When LiMg2HgF8 in Cmmm is calculated with r²SCAN, the shortest Mg–F bond length is 1.97 angstrom, the shortest Li–F bond length is 1.99 angstrom and the shortest Hg–F bond length is 2.09 angstrom.